Computed values

crystal & symmetry & method & result \\
\hline
α-K$_2$Hg$_3$Sn$_2$S$_8$ & - & r²SCAN+rVV10 & potassium 3p occupation number per atom 6.0; centroid of the occupied K 3p PDOS (E$_{VBM}$ = 0) -12.94 eV; mercury 5d occupation number per atom 9.9; centroid of the occupied Hg 5d PDOS (E$_{VBM}$ = 0) -6.54 eV; tin 5s occupation number per atom 1.2; centroid of the occupied Sn 5s PDOS (E$_{VBM}$ = 0) -8.53 eV \\
Cl8 Cs1 Cu2 Pt1 & R-3, No. 148 & r²SCAN+U+rVV10 & cesium 5p occupation number per atom 6.0; occupied Cs 5p band center relative to the Fermi level -6.68 eV; copper 3d occupation number per atom 9.6; occupied Cu 3d band center relative to the Fermi level -2.85 eV; platinum 5d occupation number per atom 8.1; occupied Pt 5d band center relative to the Fermi level -4.46 eV \\
Mg1 Y5 Zn6 & Immm, No. 71 & r²SCAN & yttrium 4d occupation number per atom 2.6; occupied Y 4d band center relative to the Fermi level -1.77 eV; zinc 3d occupation number per atom 9.9; occupied Zn 3d band center relative to the Fermi level -7.24 eV \\
Cr8 Fe1 Mn3 O16 & Cm, No. 8 & r²SCAN+U & oxygen 2p occupation number per atom 5.1; centroid of the occupied O 2p PDOS (E$_{VBM}$ = 0) -4.50 eV \\